Calculated properties

With PBEsol on r²SCAN+rVV10 geometries, we obtain for a free-standing (001) film of 6 cation layers cut from polar orthorhombic (Pca21) ZrO2 (polar axis c, 1×2 cell, with 2 × (OH⁻ added on the positive face and H⁺ added on the negative face), doped with 2 Sm for Zr and 1 O vacancy per 53 Å² cell, dopants in the outermost cation layer at the polarization's positive face) (remark: not checked against measurements; includes a lasting rearrangement of the host) a solution energy of Sm taking up bixbyite Sm2O3 and giving off monoclinic ZrO2 of -0.410 eV per Sm.